Computed values

ordered AlTe$_{0.25}$Se$_{0.25}$S$_{0.5}$, atomically thin sheet by HSE06@PBE → calculated band gap 2.2 eV
HfTiAs₂Br₂, 2D sheet, ε_biax = +4% in plane by HSE06 (remark: doubtful) → VBM depth below vacuum 6.0 eV